{"formula": "KAg2(SeO3)2", "sg": "P-1", "xc": "r²SCAN", "distance to the convex hull [meV atom⁻¹]": 64, "atomization energy per atom [eV/atom]": 3.44, "D_calc [g/cm3]": 4.82}
{"formula": "MnRhPdSn", "sg": "I-4m2", "xc": "r²SCAN", "D_calc [g/cm3]": 10.1}